crystal  case  functional  remark  ¹¹⁵In quadrupolar coupling constant C_Q [MHz]  EFG asymmetry parameter η
reduced-density amorphous InGaZnO4 (ρ = 5.24 g cm⁻³)  In atom (bonded to 6 O; 2.91 Å from the defect) at interstitial H (charge +1; as a hydroxyl; nearest metals Ga at 2.4 Å, Zn at 2.5 Å, In at 2.9 Å, Zn at 2.9 Å and Zn at 3.0 Å)  r2SCAN meta-GGA  such values missed their lab check, which had only other elements; a learned potential made the glass; includes a lasting rearrangement of the glass; the sign means little, as η is near 1  225  0.96